Calculated properties

With r²SCAN, we obtain for an O atom (bonded to 1 In and 2 Ga at 1.81 to 2.21 Å) in low-density amorphous structure of InGaZnO4 at 4.75 grams per cubic centimetre (defect-free, quenched sample 1) (remark: such values missed their lab check; a learned potential made the glass) a quadrupole coupling C_Q of ¹⁷O of 5.08 MHz and a field-gradient asymmetry η of 0.65.